First-principles data

1. Cu6AlSn in Pmm2, #25: DFT (LDA) (remark: doubtful: it includes the strain energy of another functional's geometry) energy of mixing from Cu3Sn and Cu3Al in the Pmmn structure 12.56 meV/atom